| crystal | space group | case | functional | lowest optical-branch frequency at the BZ center (negative for an imaginary mode) [1/cm] |
|---|---|---|---|---|
| orthorhombic AlAgCu | Pmmm | - | PBEsol | -69.18 |
| rhombohedral HgPbS2 | R-3m | under 8 GPa pressure | LDA | 74.65 |
| wurtzite SiC | - | ε_biax = +2.4% in the (10-10) plane | RPBE | 253.3 |
| cubic PbSnBa2O6 | Fm-3m | ε_biax = +1% in the (001) plane | PBE | -138.3 |
| tetragonal Ti2ScNaO6 | P4/mmm | - | SevenNet-l3i5 (machine-learned potential) | -274.3 |
| anti-CdCl2-type Cs2O | R-3m | -2.25% biaxial strain in the (0001) plane, other dimensions held | PBEsol | 51.41 |
| hexagonal In2CO | P-6m2 | - | PBEsol | 104.4 |
| tetragonal ZnCuO2 | P-4m2 | - | SevenNet-l3i5 (machine-learned potential) | 41.03 |
| α-quartz SiO2 | - | - | LDA | 128.9 |
| hcp Cu | - | ε_biax = +1% in the (11-20) plane | PBEsol | 103.7 |
| monoclinic ordered Sn0.4Ge0.6Te | C2/m | - | MACE-MPA-0 (machine-learned potential) | -53.56 |
| tetragonal PbSn2Si | P-4m2 | - | BLYP | 38.04 |
| cubic SnAuCuAg | F-43m | - | MACE-MPA-0 (machine-learned potential) | 78.93 |
| rhombohedral MoSnNa2O6 | R-3 | - | PBE | 71.02 |
| CuAlO2 | P4mm | - | PBEsol | -327.0 |
| cubic Ba2Si | Fm-3m | - | PBE | 75.18 |